Computed values

crystal & symmetry & system & method & remark & distance from tin to the closest atom in its first coordination shell [Å] & distance from tin to the furthest atom in its first coordination sphere [Å] \\
\hline
Pb3SnS4 & C2/c & -1% uniaxial strain along [001] & HSE06 & doubtful: the cell may not be fully relaxed & 2.886 & 2.966 \\